Computed values

We ran DFT (r2SCAN) on an In atom (bonded to 6 O; 3.72 Å from the defect) at interstitial H (charge +1; as a hydroxyl; nearest metals Zn at 2.5 Å, In at 2.7 Å, Zn at 2.7 Å, In at 2.8 Å and In at 3.5 Å) in amorphous In-Ga-Zn oxide (In:Ga:Zn = 2:1:2) (remark: not checked against measurements; a learned potential made the glass; includes a lasting rearrangement of the glass; without the cell's charged background, about 0.2 eV higher per unit of positive charge; with the core hole its sign may differ) and found that its In 1s binding energy shift in the initial-state approximation, relative to the In mean in the pristine film is -0.19 eV and its initial-state indium 1s core-electron binding energy minus that of the same atom without the defect is 0.12 eV. When an ordered monolayer of the carboxylic acid C12H25NO2 (R-COOH → RCOO* + H*, R = 11-aminoundecyl, H* on a surface anion) on uncoated rutile-phase TiO2(110) (2.61 × 10¹⁴ molecules/cm², 1 per cell) is calculated with rev-vdW-DF2 (remark: this kind of calculation missed its lab check; sensitive to the slab's thickness; such tilts were far too large), the chain tilt angle from the surface normal is 65 degrees. We ran ωB97M-V/C-PCM//B3LYP-D4 on the aqueous cleavage of the Ge-Ge bond of Ge(OH)2-Ge on an edge of a ten-atom cage cut from germanium and capped with H, as on a (100) face (a cluster model of germanium) by water (pure water, 3 explicit water molecules added, direct adduct-free alternative to the lowest pathway identified) (remark: this method missed its lab check; ωB97M-V's barriers for Ge and SiGe are far above those from measured etch rates) and found that its free energy of activation ΔG_act (25 °C, max. rise from reactants or any prior minimum) is 125.2 kJ/mol. When a C atom (in a molecule with no bond to the surface; bonded to 2 N) of intact adsorbed 1,3-dimethylimidazol-2-ylidene on α-cristobalite SiO2(101) with 2.4 OSiMe3 and 2.4 OH per nm² (coverage 0.61 per nm²) is calculated with r2SCAN ΔSCF on r2SCAN+rVV10 geometries (remark: its lab check passed, but had no case like this; one of several forms of this termination), the C 1s core ionization energy (relative to the vacuum level of the surface with no adsorbate, calibrated using one experimental peak) is 290.28 eV.